Simulation summary

Within r2SCAN+rVV10 with HSE06 band edges, P on N's site in CuC3NH4I in P-1 (in equilibrium with the phases into which the crystal would decompose) is found to have a formation energy for E<sub>F</sub> in the middle of the band gap of 0.05 eV.

Within r2SCAN with HSE06 band edges, a Nb<sub>Hf</sub> center in Ba<sub>3</sub>Hf<sub>2</sub>O<sub>7</sub> in I4/mmm (optimal growth conditions for forming the defect) (remark: further charges may be stable) is found to have a formation energy for E<sub>F</sub> in the middle of the band gap of -1.14 eV.

A K<sub>Ba</sub> center in BaZnAsF in P4/nmm (optimal growth conditions for forming the defect) was studied in r2SCAN with HSE06 band edges, where its formation energy for E<sub>F</sub> in the middle of the band gap equals 0.07 eV.

A Nb<sub>In</sub> center in InNbO<sub>4</sub> in P2/c (optimal growth conditions for forming the defect) was studied in r2SCAN with HSE06 band edges, where its formation energy for E<sub>F</sub> in the middle of the band gap equals -2.24 eV.

A Ti<sub>Zr</sub> center in polar orthorhombic ZrO<sub>2</sub> (optimal growth conditions for forming the defect) was studied in r2SCAN with HSE06 band edges, where its formation energy for E<sub>F</sub> in the middle of the band gap equals 0.59 eV.

Within r2SCAN+rVV10 with HSE06 band edges, a Mn<sub>Ga</sub> center in HgGa<sub>4</sub>As<sub>4</sub>Se in R3m (under growth conditions most conducive to the defect, on the 3a site at (0, 0, 0.8)) is found to have a formation energy for E<sub>F</sub> in the middle of the band gap of 1.11 eV.

An Al<sub>Hf</sub> center in Ba<sub>2</sub>HfTiO<sub>6</sub> in P4mm (optimal growth conditions for forming the defect) was studied in r2SCAN with HSE06 band edges, where its formation energy for E<sub>F</sub> in the middle of the band gap equals 0.46 eV.

Within r2SCAN with HSE06 band edges, W on Sb's site in Sr3Ga3SbSi2O14 in P321 (in the growth that favours it most) is found to have a formation energy for E<sub>F</sub> in the middle of the band gap of -0.61 eV.

A La<sub>Ba</sub> center in BaAg<sub>2</sub>O<sub>2</sub> in I4<sub>1</sub>/amd (atomic chemical potentials pinned by the products of host decomposition) was studied in r2SCAN with HSE06 band edges (remark: further charges may be stable), where its formation energy for E<sub>F</sub> in the middle of the band gap equals 1.17 eV.

A Ta<sub>Ti</sub> center in baddeleyite-type TiO<sub>2</sub> in P2<sub>1</sub>/c (optimal growth conditions for forming the defect) was studied in r2SCAN with HSE06 band edges (remark: further charges may be stable), where its formation energy for E<sub>F</sub> in the middle of the band gap equals -1.14 eV.

La on Ba's site in Ba3NF3 in P21/m (site 2e at 0.08 0.25 0.37, in equilibrium with the phases into which the crystal would decompose) was studied in r2SCAN with HSE06 band edges (remark: further charges may be stable), where its formation energy for E<sub>F</sub> in the middle of the band gap equals 0.05 eV.

Al on Ge's site in BaGeTeO6 in P-6c2 (in the growth that favours it most) was studied in r2SCAN with HSE06 band edges (remark: further charges may be stable), where its formation energy for E<sub>F</sub> in the middle of the band gap equals 0.48 eV.

Within r2SCAN with HSE06 band edges, a Cl<sub>O</sub> center in Li<sub>2</sub>W<sub>2</sub>O<sub>7</sub> in P-1 (Wyckoff position 2i (0.08, 0.71, 0.87), at the chemical potential limit that most favours the defect) (remark: further charges may be stable) is found to have a formation energy for E<sub>F</sub> in the middle of the band gap of 0.41 eV.

A V<sub>N</sub> center in hexagonal antiperovskite Ba<sub>3</sub>SbN in P6<sub>3</sub>/mmc (optimal growth conditions for forming the defect) was studied in r2SCAN+rVV10 with HSE06 band edges (remark: further charges may be stable), where its formation energy for E<sub>F</sub> in the middle of the band gap equals -0.61 eV.

Within r2SCAN with HSE06 band edges, a Ti<sub>Nb</sub> center in Sr<sub>4</sub>Nb<sub>2</sub>O<sub>9</sub> in P6<sub>3</sub>/m (optimal growth conditions for forming the defect) (remark: further charges may be stable) is found to have a formation energy for E<sub>F</sub> in the middle of the band gap of 0.41 eV.

A Ta<sub>Hf</sub> center in cubic Hf<sub>3</sub>N<sub>4</sub> (atomic chemical potentials pinned by the products of host decomposition) was studied in r2SCAN with HSE06 band edges (remark: further charges may be stable), where its formation energy for E<sub>F</sub> in the middle of the band gap equals 0.54 eV.